Computed values

Cu2O (Pn-3m, cubic) | r2SCAN | net spin moment 0.00 μ_B/atom
Mo2Si (I4/mcm) | r2SCAN | net spin moment 0.00 μ_B/atom
K4Na2TeO6 (P21/c, monoclinic) | r2SCAN | net spin moment 0.00 μ_B/atom
ZnTe (F-43m) | r2SCANh | net spin moment 0.00 μ_B/atom
rocksalt ThS | r2SCAN | net spin moment 0.00 μ_B/atom
IrSbSe4 (Pnma, orthorhombic) | vdW-DF-cx | net spin moment 0.00 μ_B/atom
Sr2ZnReO6 (I4/m, tetragonal) | r2SCAN | net spin moment 0.10 μ_B/atom
Sc3Co2 (R-3, rhombohedral) | r2SCAN | net spin moment 0.00 μ_B/atom